Computed values

With PBE, we obtain for the (11-20) surface of wurtzite AlAs (P63mc) (8.0 Å film) (remark: doubtful: it includes the strain energy of another functional's geometry) a γ_surf of 0.63 J m⁻².

Calculations on marcasite-type NiSb2(010) (6.4 Å film) with PBE yield a γ_surf of 0.84 J m⁻².

Calculations on FeB-type TiSi(010) (3.6 Å film) with LDA yield a γ_surf of 2.33 J m⁻².

With PET-OMat-S (machine-learned potential), we obtain for Fe2CoNi(110) (No. 47) (8.2 Å film) a γ_surf of 2.11 J m⁻².

Calculations on B1 NaBr(110) (10.6 Å film) with PBEsol (remark: doubtful: it includes the strain energy of another functional's geometry) yield a γ_surf of 0.29 J m⁻². In experiments on NaBr (Fm-3m), the surface energy is 0.178 J/m² ((001) face, extrapolated to 0 K, cleavage or contact angle).

With PBE, we obtain for the (110) surface of rock-salt TiC (Fm-3m) (6.1 Å film) a γ_surf of 3.48 J m⁻². When TiC (Fm-3m) is measured, the mean surface energy is 1.19 J/m² (polycrystal).

Calculations on the (11-20) surface of ScZnInO4 (R3m) (3.4 Å film) with PBE yield a γ_surf of 0.79 J m⁻².

Calculations on chalcopyrite CuAlTe2(110) (6.4 Å film) with PBE+D3(BJ) (remark: doubtful: it includes the strain energy of another functional's geometry) yield a γ_surf of 0.51 J m⁻².